Computed values

With r²SCAN+D3(BJ)-ATM, we obtain for B3 BeTe a static dielectric constant ε0 of 8.1. Calculations on CuPt-ordered Ga0.5Al0.5As with B1WC yield a computed Eg of 1.71 eV.